Compound & Case & Functional & Remark & Energy of the transition state less that on the clean surface, both relative to the gas [eV] \\
\hline
reaction NiCp(NO)* → Ni(Cp)* + NO* on Ni/Si-terminated NiSi(111) precovered with 7.8 Ni per nm² & surface cell area 1.16 nm² & RPBE//rev-vdW-DF2 & it binds differently on the clean surface & -0.09 \\
the reaction Mo((CH3)3CN)2Cl2* → Mo((CH3)3CN)Cl2* + (CH3)3CN* on Mo(110) precovered with 11.4 O per nm² & 1.75 nm² cell & rev-vdW-DF2 & this method missed its lab check on clean surfaces' barriers; the layer has a lower arrangement that the search missed; the layer rearranges into a higher form than its reference, and a lower one may exist; the clean surface was searched harder than the layer & 4.02 \\
the reaction AlH(CH3)2* → AlH(CH3)* + CH3* on Al-terminated θ-CuAl2(001) precovered with 3.8 (Cp) per nm² & 1.83 nm² cell & r²SCAN+rVV10//rev-vdW-DF2 & the same calculation in rev-vdW-DF2 missed its lab check on clean surfaces' barriers; the barrier may be far too high, as the path may not begin at the reactant's lowest pose; the saddle has no imaginary mode on a rigid slab; the surface itself rearranges; the layer rearranges into a higher form than its reference, and a lower one may exist; the search may have missed a lower arrangement of the layer; it binds differently on the clean surface; the clean surface's cell may differ in width & 1.99 \\
elementary step CH₃CH(CH₃)OH* → CH₃C(CH₃)OH* + H* on the Ir(111) surface precovered by 2.5 Me-amd nm⁻² & 1.61 nm² cell, Me-amd: N,N'-dimethylacetamidinate & r²SCAN+rVV10//rev-vdW-DF2 & the same calculation in rev-vdW-DF2 missed its lab check on clean surfaces' barriers; it binds differently on the clean surface; the clean surface's cell may differ in width & 0.27 \\
the reaction AlH(CH3)2* → Al(CH3)2* + H* on Al-terminated Al3Ta(110) precovered with 7.2 Br per nm² & 1.4 nm² cell & optB88-vdW//rev-vdW-DF2 & the same calculation in rev-vdW-DF2 missed its lab check on clean surfaces' barriers; the layer has a lower arrangement that the search missed; the barrier may be too high, as the path starts above the reactants' lowest state; the saddle has no imaginary mode on a rigid slab; the surface itself rearranges; counts from the reactant's rearranged layer; the top may be too high, as its layer is in a higher form than the reactant's; may include a further rebuilding of the surface; it binds differently on the clean surface & 1.27 \\
elementary step Al(CH₃)₂Cl* → Al(CH₃)Cl* + CH₃* on IrAl(110) (Al/Ir termination) precovered with 7.8 CH₃ per nm² & surface cell area 1.02 nm² & RPBE//rev-vdW-DF2 & the barrier may be too high, as the path starts above the reactants' lowest state; a structure isn't fully relaxed; it binds differently on the clean surface; the clean surface's value is doubtful & 4.31 \\
reaction Rh(C2H4)2(acac)* → Rh(C2H4)2* + acac* on Rh(211) precovered with 7.9 NH per nm² & 1.78 nm² cell, acac: acetylacetonate & r²SCAN+rVV10//rev-vdW-DF2 & the same calculation in rev-vdW-DF2 missed its lab check on clean surfaces' barriers; the slab's lower magnetic state isn't used; it binds differently on the clean surface & 3.19 \\
the reaction Ru(chd)(CO)3* → Ru(cyclo[CH2CHCHCHCHCH])(CO)3* + H* on Ru(10-15) precovered with 5.9 CO per nm² & 1.69 nm² cell, chd: 1,3-cyclohexadiene & r²SCAN+rVV10//rev-vdW-DF2 & the same calculation in rev-vdW-DF2 missed its lab check on clean surfaces' barriers; the barrier may be far too high, as the path may not begin at the reactant's lowest pose; the clean surface was searched harder than the layer; it binds differently on the clean surface; the clean surface's cell may differ in width & 1.11 \\
SiH₂Cl₂* → SiHCl₂* + H* on Si-terminated CoSi₂(111) with 4.0 Cp nm⁻² preadsorbed & surface cell area 1.49 nm² & optB88-vdW//rev-vdW-DF2 & the same calculation in rev-vdW-DF2 missed its lab check on clean surfaces' barriers; the layer has a lower arrangement that the search missed; the layer rearranges into a higher form than its reference, and a lower one may exist; the clean surface's cell may differ in width; the clean surface's value is doubtful & 0.52 \\
the reaction Ni(CH2CHCH2)(Cp)* → Ni(CH2CCH2)(Cp)* + H* on Si-terminated NiSi2(111) precovered with 5.2 CH2CHCH2 per nm² & 1.15 nm² cell & rev-vdW-DF2 & this method missed its lab check on clean surfaces' barriers; the layer has a lower arrangement that the search missed; the surface itself rearranges; counts from the reactant's rearranged layer; the top may be too high, as its layer is in a higher form than the reactant's; the search may have missed a lower arrangement of the layer; it binds differently on the clean surface; the clean surface's value is doubtful & 2.61 \\
the reaction TiCpCl3* → TiCl3* + (Cp)* on Al-terminated γ-TiAl(110) precovered with 5.8 C2H5 per nm² & 1.37 nm² cell & optB88-vdW//rev-vdW-DF2 & the same calculation in rev-vdW-DF2 missed its lab check on clean surfaces' barriers; the surface itself rearranges; the layer rearranges into a higher form than its reference, and a lower one may exist; may include a further rebuilding of the surface; only an estimate, as no saddle converged; it binds differently on the clean surface; the clean surface's value is doubtful & 3.07 \\
RhCl(CO)₂* + H* → Rh(CO)₂* + HCl* over the Al/Rh-terminated (110) face of RhAl at an initial H coverage of 11.9 nm⁻² & surface cell area 1.01 nm² & r²SCAN+rVV10//rev-vdW-DF2 & the same calculation in rev-vdW-DF2 missed its lab check on clean surfaces' barriers; the clean surface's value is doubtful & 0.32 \\
reaction Ti(N(CH3)2)2Cl2* + H* → Ti(N(CH3)2)2Cl* + HCl* on Si-terminated C54-TiSi2(111) precovered with 13.9 H per nm² & surface cell area 1.36 nm² & r²SCAN+rVV10//rev-vdW-DF2 & the same calculation in rev-vdW-DF2 missed its lab check on clean surfaces' barriers; the barrier may be too high, as the path starts above the reactants' lowest state; the surface itself rearranges; the layer rearranges into a higher form than its reference, and a lower one may exist; may include a further rebuilding of the surface; it binds differently on the clean surface & 1.59 \\
the reaction SiH3CH3* → CH3* + SiH3* on Ru/Si-terminated CsCl-type RuSi(110) precovered with 14.4 Si per nm² & 0.97 nm² cell & rev-vdW-DF2 & this method missed its lab check on clean surfaces' barriers; it binds differently on the clean surface & 1.95 \\
the reaction Si3H8* → SiH3SiH2SiH2* + H* on Si-terminated MnP-type RhSi(011) (axes b < a < c) precovered with 4.4 CH2CHCH2 per nm² & 1.58 nm² cell & optB88-vdW//rev-vdW-DF2 & the same calculation in rev-vdW-DF2 missed its lab check on clean surfaces' barriers; the layer rearranges into a higher form than its reference, and a lower one may exist; the clean surface was searched harder than the layer; it binds differently on the clean surface & 2.07 \\
SiCl₃–Cl bond-breaking step SiCl₄* → SiCl₃* + Cl* on Si-terminated t-WSi₂(112) with 4.8 CH₃ nm⁻² preadsorbed & surface cell area 1.24 nm² & RPBE//rev-vdW-DF2 & only an estimate, as no saddle converged; the clean surface's value is doubtful; it binds differently on the clean surface & 1.47 \\